Hg4OS3 (P-43m) | r²SCAN | net magnetic moment 0.00 μB/atom
MgCdSn<sub>2</sub>As<sub>4</sub> (#82) | r²SCAN | net magnetic moment 0.00 μB/atom